Simulation summary

r2SCAN+rVV10 gives AlMe2Cl adsorbed on bare monoclinic WO3(001) (coverage 0.92 per nm², reacted: split into AlCH3Cl (on O and W) and CH3 (on O), 1 Al-C bond opened) (remark: not checked against measurements; electrons probably enter the slab's conduction band, so it's sensitive to the cell and method; counts from the monomer, though the vapour can be largely dimers; other products may be lower) a reactive adsorption energy from the gas (negative if exothermic) of -2.68 eV.